gaseous Co(NH2)(chd) (name: amido(1,3-cyclohexadiene)cobalt) was studied in binary-encounter-Bethe (BEB) theory on Hartree-Fock orbitals with an ωB97M-V threshold (remark: not checked against measurements; its ionization threshold is unsure; Hartree-Fock's electronic state may differ from DFT's; a ground state's spin is unsure), where its ionization rate constant Kiz for Maxwellian electrons at Te = 2 eV equals 9e-16 m³/s, its ionization rate constant Kiz for Maxwellian electrons at Te = 3 eV equals 5.2e-15 m³/s, its ionization rate constant Kiz for Maxwellian electrons at Te = 5 eV equals 2.8e-14 m³/s and its ionization rate constant Kiz for Maxwellian electrons at Te = 10 eV equals 1.3e-13 m³/s.
Within binary-encounter-Bethe (BEB) theory on Hartree-Fock orbitals with an ωB97M-V threshold, gaseous Si(GeH3)F3 (name: trifluoro(germyl)silane) (remark: not checked against measurements) is found to have an ionization rate constant Kiz for Maxwellian electrons at Te = 2 eV of 8.3e-17 m³/s, an ionization rate constant Kiz for Maxwellian electrons at Te = 3 eV of 9.2e-16 m³/s, an ionization rate constant Kiz for Maxwellian electrons at Te = 5 eV of 7.6e-15 m³/s and an ionization rate constant Kiz for Maxwellian electrons at Te = 10 eV of 4.8e-14 m³/s.
gaseous Si(SiMe3)Cl3 (name: trichloro(trimethylsilyl)silane) was studied in binary-encounter-Bethe (BEB) theory on Hartree-Fock orbitals with an ωB97M-V threshold (remark: not checked against measurements), where its ionization rate constant Kiz for Maxwellian electrons at Te = 2 eV equals 3.7e-16 m³/s, its ionization rate constant Kiz for Maxwellian electrons at Te = 3 eV equals 3.6e-15 m³/s, its ionization rate constant Kiz for Maxwellian electrons at Te = 5 eV equals 2.7e-14 m³/s and its ionization rate constant Kiz for Maxwellian electrons at Te = 10 eV equals 1.5e-13 m³/s.
gaseous HfCpF (name: (cyclopentadienyl)fluorohafnium) was studied in binary-encounter-Bethe (BEB) theory on Hartree-Fock orbitals with an ωB97M-V threshold (remark: not checked against measurements; its ionization threshold is unsure; Hartree-Fock's electronic state may differ from DFT's; spin-contaminated), where its ionization rate constant Kiz for Maxwellian electrons at Te = 2 eV equals 1.5e-15 m³/s, its ionization rate constant Kiz for Maxwellian electrons at Te = 3 eV equals 7.3e-15 m³/s, its ionization rate constant Kiz for Maxwellian electrons at Te = 5 eV equals 3.2e-14 m³/s and its ionization rate constant Kiz for Maxwellian electrons at Te = 10 eV equals 1.3e-13 m³/s.